Simulation summary

* ZrTi$_{2}$Ni$_{4}$As$_{4}$ (Pm): r2SCAN meta-GGA Zr 4d partial density of states at the Fermi level per eV per Zr atom 0.29, Ti 3d partial density of states at the Fermi level per eV per Ti atom 0.54, Ni 3d partial density of states at the Fermi level per eV per Ni atom 0.20, As 4s partial density of states at the Fermi level per eV per As atom 0.006, As 4p partial density of states at the Fermi level per eV per As atom 0.066
* YAuP$_{2}$ (P4/nmm): r2SCAN meta-GGA Y 4d partial density of states at the Fermi level per eV per Y atom 0.13, Au 5d partial density of states at the Fermi level per eV per Au atom 0.071, P 3p partial density of states at the Fermi level per eV per P atom 0.29